{"formula": "L12 AlPt3", "case": "-2.4% biaxial strain in the (001) plane", "xc": "HSE06", "computed electronic band gap [eV]": 0.00}
{"formula": "trigonal Mg2SrAsP", "sg": "P3m1, no. 156", "case": "1 + 1 superlattice", "xc": "r2SCAN", "CBM effective mass [m_e]": 0.39}
{"formula": "HfNb2C3", "sg": "P-3m1", "xc": "r2SCAN", "ρ(300 K) [micro-ohm cm]": 28.6}
{"formula": "orthorhombic Rb4HI2Cl", "sg": "Cmmm, no. 65", "xc": "MACE-MPA-0 (machine-learned potential)", "remark": "doubtful: the cell and its end members may not have kept one structure", "enthalpy of mixing ΔH_mix from the Cmmm end members Rb4HCl3 and Rb4HI3 [meV atom⁻¹]": 33.13}
{"formula": "Heusler InCu2Y", "xc": "PET-OMAD-S (machine-learned potential)", "remark": "without LO-TO splitting", "highest phonon wavenumber at q = 0 (without LO–TO splitting) [1/cm]": 191}
{"formula": "monoclinic Al4SrS7", "sg": "C2/c, no. 15", "xc": "r2SCAN", "computed lowest direct bandgap [eV]": 3.398}
{"formula": "trigonal Ga3Tl3S3Te2Se", "sg": "P31m, no. 157", "xc": "r2SCAN+D3(BJ)", "formation enthalpy [eV atom⁻¹]": -0.34}
{"formula": "Ba2Al2O5", "sg": "C2/m", "xc": "r2SCAN+D3(BJ)-ATM", "remark": "doubtful", "orientationally averaged effective hole mass (harmonic average) [m_e]": 2.871}